Calculated properties

Compound & Case & Theory & Remark & Lattice constant a [Å] & c-axis lattice parameter [Å] \\
\hline
planar-constrained layered hexagonal phase of AlN with 8.33% of the cations replaced by Be and 8.33% of the anions by O & stress-free, one quasi-random Al44Be4N44O4 cell & r2SCAN+rVV10 & not checked against measurements & 3.261 & 4.134 \\
Mg and Si co-doped wurtzite AlN (16.7% and 16.7% of cation sites, respectively) & (0001) film at 0% biaxial strain, one quasi-random Al32Mg8Si8N48 cell & DFT-PBEsol & not checked against measurements & 3.126 & 4.994 \\